Computed values

unsupported 6-cation-layer (111) slab cleaved from ferroelectric o-Hf0.5Zr0.5O2 (Pca21), polar axis c, Hf and Zr in alternate planes, with 1 × (OH⁻ added on the positive face and H⁺ added on the negative face), doped with 2 La for Hf and 1 O vacancy per 45 Å² cell, dopants in the outermost cation layer at the polarization's negative face / one-shot HSE06 on r2SCAN+rVV10 orbitals and geometries (remark: the same calculation in r2SCAN+rVV10 missed its lab check; the doped film is only metastable with the dopants in the middle) / energy of segregation from the slab's innermost layers (negative when energetically favourable): -0.989 eV per La
a free-standing (010) film of 6 cation layers cut from polar orthorhombic (Pca21) ZrO2, polar axis c, 2×1 cell, bare, doped with 1 La for Zr and 1 interstitial H per 54 Å² cell, dopants in the outermost cation layer / one-shot HSE06 on r2SCAN+rVV10 orbitals and geometries (remark: the same calculation in r2SCAN+rVV10 missed its lab check; the doped film is only metastable with the dopants in the middle) / energy of segregation from the slab's innermost layers (negative when energetically favourable): -1.692 eV per La